Simulation summary

When Tb₂Fe₂NiSi₅ (terbium iron nickel silicide) in No. 72 is calculated with DFT-r2SCAN (remark: 4f levels left out), the theoretical VBM–CBM gap is 0.00 eV.
We ran DFT-HSE06 on Ag₄SnGe₃P₄H₁₂I₁₂ in No. 1 and found that its theoretical VBM–CBM gap is 2.17 eV.